Calculated properties

* ordered W0.5Mo0.5Ru3 (P-6m2), neutral Mo on the Ru site (site 2 of 2), 24-atom supercell, elemental reference states: PET-OMAD-S (machine-learned potential) formation energy 0.54 eV
* In5AlP2As4 (Pm), neutral As on the P site (next to 2 Al and 2 In), 24-atom supercell, elemental reference states: PBE+D3(BJ) (remark: doubtful: it includes the strain energy of another functional's geometry) formation energy 0.04 eV
* W2MoS5Se, neutral missing S atom (site 3 of 5) in a sheet, 27-atom supercell, elemental reference states: PBE formation energy 2.81 eV
* HfTiRuN3 (P3m1), neutral missing Ru atom, 24-atom supercell, elemental reference states: PBEsol formation energy -1.72 eV
* ordered GaTe0.75Se0.25 (P3m1), neutral interstitial Li, biaxially strained by +2.25% in the (0001) plane, supercell of 32 atoms, pure-element chemical potentials: PBE+D3(BJ) formation energy -0.53 eV
* rhombohedral B4C (R-3m), neutral missing B atom (next to 5 B and 1 C), supercell of 30 atoms, under carbon-rich conditions: r2SCAN (remark: doubtful: it includes the strain energy of another functional's geometry) formation energy 4.39 eV
* InGaZnO4 (R3m), neutral Zn on the Ga site, 28-atom supercell, elemental reference states: PBEsol formation energy 2.64 eV
* CuAu-I Ga0.5Al0.5As, neutral missing As atom, 32-atom supercell, elemental reference states: PET-OMat-S+D3(BJ) (machine-learned potential) formation energy 3.39 eV
* Si3GeO8 (P1), neutral Ge-on-Si antisite (site 2 of 3), 24-atom cell, from the pure elements: MACE-MPA-0 (machine-learned potential) formation energy 3.62 eV
* Mg6GaSb (Pmm2), neutral Mg on the Sb site, 32-atom supercell, elemental reference states: PET-MAD-S 1.6 (machine-learned potential) formation energy 0.43 eV
* Sc5InN6 (C2/m), neutral N interstitial, 24-atom cell, from the pure elements: PBE formation energy 3.75 eV
* ordered Ge1.5Si1.5N4 (C2), neutral missing N atom (site 2 of 4), 28-atom supercell, elemental reference states: PBE+D3(BJ) (remark: doubtful: it includes the strain energy of another functional's geometry) formation energy 3.17 eV
* ordered SnSi1.5Ge1.5C (Cm), neutral missing Sn atom (4-fold site), 30-atom supercell, elemental reference states: PET-OMAD-S (machine-learned potential) formation energy -0.84 eV
* Sc3TiN4 (Pm-3m), neutral missing Ti atom, 32-atom supercell, elemental reference states: PBEsol formation energy 4.97 eV
* ordered AlAs0.5Sb0.5 (P-4m2), neutral Sb on the As site, 32-atom supercell, elemental reference states: MACE-MPA-0 (machine-learned potential) formation energy 0.60 eV
* Ir2PtPdSi4 (Pm), neutral Pd interstitial, 32-atom supercell, elemental reference states: PBEsol formation energy 2.50 eV
* InAlO3 (R3m), neutral Al on the In site, 35-atom supercell, elemental reference states: SevenNet-l3i5 (machine-learned potential) formation energy -3.07 eV
* Ta2PdS6 (C2/m), neutral Pd-on-S antisite (site 3 of 3), 27-atom cell, from the pure elements: PBE (remark: doubtful: it includes the strain energy of another functional's geometry) formation energy 1.57 eV
* GaAl5As6 (C2/m), neutral Ga on the Al site (site 2 of 3), 36-atom supercell, elemental reference states: r2SCAN (remark: doubtful: it includes the strain energy of another functional's geometry) formation energy 0.69 eV
* Ca3Cu2O4Cl2 (I4/mmm), neutral F interstitial, 44-atom cell, from the pure elements: r2SCAN formation energy -1.70 eV
* CuCrS2 (R3m), neutral S on the Cu site, 28-atom supercell, elemental reference states: SevenNet-0 (machine-learned potential) formation energy 1.68 eV
* tungstenite (WS2) (P6_3/mmc), neutral S on the W site, supercell of 24 atoms, under tungsten-rich conditions: rev-vdW-DF2 formation energy 7.15 eV
* Mg2H2O3 (P-3m1), neutral O interstitial, 28-atom supercell, elemental reference states: LDA (remark: doubtful: it includes the strain energy of another functional's geometry) formation energy 0.95 eV
* Hf3W3C5 (Cm), neutral missing W atom (site 2 of 2), 33-atom supercell, elemental reference states: MACE-MPA-0 (machine-learned potential) formation energy 3.29 eV